Compound; Symmetry; Case; Method; Smallest ħω of the three localized Cl modes in a rigid host lattice [meV]; Second-lowest of the three local vibrational mode energies of Cl (host atoms fixed) [meV]; Energy of the highest of the three local vibrational modes of Cl in a frozen host lattice [meV]
Ir; Fm-3m; Cl trapped at a vacancy, Cl next to 9 Ir; r2SCAN meta-GGA; 24; 24; 33
Mo₃Al; Pm-3n; Cl trapped at a vacancy of Al, Cl next to 11 Mo; r2SCAN meta-GGA; 14; 16; 27